DFT results

monoclinic hafnium oxide in P2_1/c, nitrogen at an interstitial site, ground-state structure at each charge state q by HSE06 (remark: not checked against measurements) → relaxation volume (charge +2, Fermi level at the valence band top) 5.0 Å³, relaxation volume (charge +2, Fermi level at the conduction band bottom) 5.1 Å³
nickel monosilicide (NiSi) in Pnma, iridium on the nickel site by r²SCAN → relaxation volume (192-site supercell) 5.8 Å³, distance from the defect atom to the nearest Si atom 2.34 Å, Bader charge of the Ir defect atom -1.93 e
carbon (C) in Fd-3m, substitutional cobalt impurity, ground-state structure at each charge state q by HSE06 → relaxation volume (charge -1, Fermi level at the valence band top) 8.6 Å³, relaxation volume (charge -1, Fermi level at the conduction band bottom) 7.8 Å³, slope of the formation energy with tensile biaxial strain in the (001) plane (charge -1, Fermi level at the valence band top) -445 meV/%, slope of the formation energy with tensile strain under uniaxial stress along [110] (charge -1, Fermi level at the valence band top, minimum over orientations) -267 meV/%, slope of the formation energy with tensile strain under uniaxial stress along [110] (charge -1, Fermi level at the valence band top, maximum over orientations) -174 meV/%
B2 nickel monoaluminide, rhenium on the nickel site by RPBE (remark: not checked against measurements) → relaxation volume 6.0 Å³, slope of the formation energy with tensile biaxial strain in the (001) plane -38 meV/%, slope of the formation energy with tensile strain under uniaxial stress along [100] -12 meV/%
CuAu-I ordered InGaAs2 in P-4m2, vacancy of Ga, an ordered alloy, in its lowest form at each charge by HSE06 (remark: not checked against measurements) → relaxation volume (charge -3, Fermi level at the valence band top) -13.2 Å³, relaxation volume (charge -3, Fermi level at the conduction band bottom) -63.1 Å³, slope of the formation energy with tensile biaxial strain in the (001) plane (charge -3, Fermi level at the valence band top) 127 meV/%, slope of the formation energy with tensile strain under uniaxial stress along [100] of the tetragonal cell (charge -3, Fermi level at the valence band top) 62 meV/%
wurtzite AlN in P63mc, interstitial C, in its lowest form at each charge by DD-r2SCAN (remark: not checked against measurements) → relaxation volume (charge +2, Fermi level at the valence band top) 12.5 Å³, relaxation volume (charge +2, Fermi level at the conduction band bottom) 26.5 Å³, slope of the formation energy with tensile biaxial strain in the (001) plane (charge +2, Fermi level at the valence band top) 5 meV/%, slope of the formation energy with tensile strain under uniaxial stress along [100] (charge +2, Fermi level at the valence band top) 2 meV/%
magnesium oxide (MgO), sodium on the magnesium site, ground-state structure at each charge state q by HSEsol (remark: not checked against measurements) → relaxation volume (charge -1, Fermi level at the valence band top) 5.3 Å³, relaxation volume (charge -1, Fermi level at the conduction band bottom) -4.9 Å³, slope of the formation energy with tensile biaxial strain in the (001) plane (charge -1, Fermi level at the valence band top) -79 meV/%, slope of the formation energy with tensile strain under uniaxial stress along [110] (charge -1, Fermi level at the valence band top) -37 meV/%
titanium disilicide (TiSi2) in Fddd, Br bound to the Si vacancy, 5 Ti and 9 Si around the bromine atom by r²SCAN (remark: rough, from a coarse k-mesh) → relaxation volume 6.2 Å³
silicon (Si), substitutional rhodium impurity, ground-state structure at each charge state q by HSE06 (remark: the spin is unsure) → relaxation volume (charge -1, Fermi level at the valence band top) -5.8 Å³, relaxation volume (charge -1, Fermi level at the conduction band bottom) -3.0 Å³, slope of the formation energy with tensile biaxial strain in the (001) plane (charge -1, Fermi level at the valence band top, minimum over orientations) -39 meV/%, slope of the formation energy with tensile biaxial strain in the (001) plane (charge -1, Fermi level at the valence band top, maximum over orientations) 86 meV/%, slope of the formation energy with tensile strain under uniaxial stress along [110] (charge -1, Fermi level at the valence band top, minimum over orientations) -111 meV/%, slope of the formation energy with tensile strain under uniaxial stress along [110] (charge -1, Fermi level at the valence band top, maximum over orientations) 75 meV/%
Ir in Fm-3m, interstitial I, most stable site, I next to 6 Ir by r²SCAN (remark: rough, from a coarse k-mesh) → relaxation volume 35.2 Å³
purple plague (AuAl2) in Fm-3m, aluminum self-interstitial by r²SCAN → relaxation volume (192-site supercell) 7.3 Å³, distance from the defect atom to the nearest Al atom 2.74 Å, Bader charge of the Al defect atom 1.01 e
zirconium trialuminide (Al3Zr) in I4/mmm, vacancy on the aluminum sublattice, D0_23 structure, Wyckoff multiplicity 4, site symmetry -4m2 by r²SCAN → relaxation volume (128-site supercell) 0.0 Å³
4H-silicon carbide in P6_3mc, fluorine on the carbon site adjacent to boron on the carbon site, ground-state structure at each charge state q by r²SCAN (remark: not checked against measurements) → relaxation volume (charge 0) 9.2 Å³, slope of the formation energy with tensile biaxial strain in the (001) plane (charge 0) -173 meV/%, slope of the formation energy with tensile strain under uniaxial stress along [100] (charge 0, minimum over orientations) -152 meV/%, slope of the formation energy with tensile strain under uniaxial stress along [100] (charge 0, maximum over orientations) 79 meV/%
tungsten disilicide (WSi2) in I4/mmm, titanium on the tungsten site by r²SCAN → relaxation volume (225-site supercell) 1.0 Å³, distance from the defect atom to the nearest Si atom 2.58 Å, Bader charge of the Ti defect atom 1.17 e
Si2N2O in Cmc21, vacancy of O next to a vacancy of O, in its lowest form at each charge by r²SCAN (remark: not checked against measurements) → relaxation volume (charge 0) -18.0 Å³, slope of the formation energy with tensile biaxial strain in the (001) plane (charge 0) 427 meV/%, slope of the formation energy with tensile strain under uniaxial stress along [100] (charge 0) 317 meV/%
Al2Y in Fd-3m, Y on Al's site by r²SCAN → relaxation volume (96-site supercell) 19.2 Å³, Bader charge of the antisite Y atom 0.83 e